DFT results

## Ba2SiSe3S [P21]
HSE06 results
enthalpy of mixing ΔH_mix from the P21/m end members Ba2SiSe4 and Ba2SiS4: -4.845 meV/atom

## Ba4Si2SeS7 [P1]
HSE06 results
enthalpy of mixing ΔH_mix from the P21/m end members Ba2SiSe4 and Ba2SiS4: 7.373 meV/atom